{"formula": "bare GaN(10-10)", "case": "surface Ga atom (bonded to 3 N, and to Cl of the adsorbate; 0.1 Å below the adsorbate-free surface's top heavy atom; one of 2 alike) beside intact adsorbed TiCl4, coverage 1.01 per nm²", "xc": "PBEsol ΔSCF on r2SCAN+rVV10 geometries", "remark": "its lab check passed, but had no case like this; partly dissociated, with a bond stretched by over 18%; its calibration, in a metal, may not carry over", "binding energy Eb of the gallium 2p3/2 level with respect to the vacuum level of the surface without adsorbates (calibrated to one measured line) [eV]": 1122.39}